formula  system  theory  remark  result
oxidation of the Si-H bond of Si(SiH3)(OH)2-H by H2O2 in F⁻-containing aqueous solution, Si(SiH3)(OH)2-H modelling Si  3 extra waters included explicitly, relative to the preassociated etchant at 1 M, multistep oxidation path  r2SCAN-D4/SMD//B3LYP-D4  this method missed its lab check; the change with temperature is unreliable  log10 k (Eyring, per bond, k in s⁻¹, 80 °C, 1 M preassociated etchant) -0.2
hydrolysis of GeH(OH)2–SiH3 (a cluster mimicking SiGe) at the Ge–Si bond promoted by NH3(aq)  3 additional explicit water molecules, 1 M etchant, associative mechanism  LC-ωPBE-D3(BJ)/SMD//B3LYP-D4  this method missed its lab check; the change with temperature is unreliable; ωB97M-V's barriers for Ge and SiGe are far above those from measured etch rates  log10 of the per-bond transition state theory rate in s⁻¹ at 80 °C in 1 M etchant -8.3
cleavage of the Ta–O bond by H3PO4 in water for the TaO(OH)2-OTaO(OH)2 cluster model of Ta2O5  3 additional explicit waters, etchant concentration 1 mol/L, via initial coordination of the entering group to the metal  r2SCAN-D4/SMD//B3LYP-D4  this method missed its lab check; the change with temperature is unreliable; the metal has fewer neighbors than in many solids, so may react far more easily than its film; the metal may hold too few waters; ωB97M-V's barriers on metals are below measured ones; forms with a further bridge, which can be much lower, were left out  log10 of the per-bond transition state theory rate in s⁻¹ at 80 °C in 1 M etchant 3.6; log10 of the per-bond transition state theory rate in s⁻¹ at 160 °C in 1 M etchant 5.1
the aqueous cleavage of the Si-Ge bond of SiH2(GeH3)-GeH3 (a cluster model of SiGe) by HF2⁻  1 further explicit water, etchant at 1 mol/L, associative path  LC-ωPBE-D3(BJ)/SMD//B3LYP-D4  this method missed its lab check; the change with temperature is unreliable; a lower path may exist; with so few waters the barrier may be far off; ωB97M-V's barriers for Ge and SiGe are far above those from measured etch rates  log10 of the per-bond transition state theory rate in s⁻¹ at 80 °C in 1 M etchant -4.9